Calculated properties

According to vdW-DF2, HfCp(NMe2)3 adsorbed on bare β-Mo2N(001) (adsorbed as the whole molecule, 0.69 per square nanometre) (remark: the surface is metastable, as it has a lower form) has a closest bonding distance of adsorbate N to surface Mo of 2.36 Å.

At the r²SCAN+rVV10 level, (3-aminopropyl)triethoxysilane adsorbed on Mo(110), with half a layer of O in threefold hollows (2×1) (coverage 0.55 per nm², intact) shows a closest bonding distance of adsorbate N to surface Mo of 2.29 Å, a largest change in C-N bond length on adsorption of 0.026 Å, a largest change in N-H bond length on adsorption of 0.016 Å and a largest Δd(C-C) on adsorption of 0.012 Å.

According to rev-vdW-DF2, SiBrN(CH3)2 adsorbed on Mo/Si-terminated tetragonal MoSi2(110) has a shortest interfacial N–Mo bond, adsorbate N to surface Mo of 2.39 Å, a shortest bond from adsorbate Si to surface Si of 2.28 Å, a shortest interfacial Si–Mo bond, adsorbate Si to surface Mo of 2.85 Å, an adsorbate C–N bond length of 1.48 Å, an adsorbate N–Si bond length of 1.82 Å and an adsorbate Si–Br bond length of 2.29 Å.

At the r²SCAN+rVV10 level, N adatom on clean α-MoO3(010) (surface concentration 0.77E14 cm-2) (remark: at best metastable, as a reacted form is lower in r2SCAN+rVV10; a bond of the surface opens) shows a closest bonding distance of adsorbate N to surface Mo of 1.98 Å and a closest bonding distance of adsorbate N to surface O of 1.26 Å.